{"compound": "potassium molybdenum fluoride (K3MoF8)", "space_group": "C2/c, #15", "method": "r2SCAN+U", "effective DOS Nv (T = 300 K) [per cm³]": 1.3e+21, "spacing between the uppermost valence band and the next one of like spin [eV]": 0.00, "ΔE to VB top of opposite spin [eV]": 1.57}
{"compound": "sodium beryllium vanadium oxide (NaBeVO4)", "space_group": "I-4, #82", "method": "r²SCAN", "ab-plane hole mass [m₀]": 7.9, "mh* along c [m₀]": 12}